First-principles data

[r2SCAN] AgAl5Se8 [C2]: electron mass (along c) = 0.17 m_e, electron mass (along b) = 0.35 m_e, electron mass (along a) = 0.37 m_e
[r2SCAN+rVV10] FrEuI3 [Cmcm]: electron mass (along a) = 0.32 m_e, electron mass (along b) = 0.80 m_e, electron mass (along c) = 2.1 m_e
[r2SCAN+rVV10] KAgSn2Cl6 [P1]: electron mass (at 23° from the normal to the bc plane) = 0.77 m_e, electron mass (at 13° from c) = 1.2 m_e, electron mass (at 19° from b) = 2.1 m_e
[r2SCAN+rVV10] CsRb3W2S8 [P-3m1]: electron mass (in the ab plane) = 1.6 m_e, electron mass (along c) = 3.0 m_e
[r2SCAN+rVV10] Al2Se3 [P3m1]: electron mass (in the ab plane) = 0.32 m_e, electron mass (along c) = 0.52 m_e
[r2SCAN] FrRhH4 [C2/c]: electron mass (at 16° from the normal to the ab plane) = 0.31 m_e, electron mass (along b) = 0.79 m_e, electron mass (at 16° from a) = 1.4 m_e
[r2SCAN+rVV10] Sr2CaBiN [P4/mmm]: electron mass (in the ab plane) = 0.13 m_e, electron mass (along c) = 0.35 m_e
[r2SCAN+rVV10] C10S2Cl6 [Pc]: electron mass (along b) = 2.6 m_e, electron mass (at 13° from c) = 5.5 m_e, electron mass (at 13° from the normal to the bc plane) = 20 m_e
[r2SCAN] Cs2PbGeO4 [Pmmn]: electron mass (along b) = 0.90 m_e, electron mass (along a) = 1.6 m_e, electron mass (along c) = 2.0 m_e
[r2SCAN] LiAg2PS4 [I-42m]: electron mass (in the ab plane) = 0.39 m_e, electron mass (along c) = 0.42 m_e
[r2SCAN+U] KV3O7 [C2/m]: electron mass (along a) = 4.5 m_e, electron mass (along b) = 5.4 m_e
[r2SCAN] BaAg2MgF6 [P21/c]: electron mass (along b) = 0.52 m_e, electron mass (at 20° from a) = 0.53 m_e, electron mass (at 20° from the normal to the ab plane) = 0.54 m_e
[r2SCAN] K3MoO3(PO4) [C2/m]: electron mass (along b) = 4.3 m_e, electron mass (at 21° from the normal to the ab plane) = 4.9 m_e
[r2SCAN+rVV10] Cs2OsBr2F4 [Fmmm]: electron mass (along a) = 4.6 m_e, electron mass (along b) = 18 m_e
[r2SCAN+U] Ni(VO)2(PO4)2 [P21/c]: electron mass (along c) = 2.9 m_e, electron mass (along b) = 36 m_e
[r2SCAN] Dy2S3 [Pnma]: electron mass (along b) = 0.35 m_e, electron mass (along c) = 0.39 m_e, electron mass (along a) = 0.42 m_e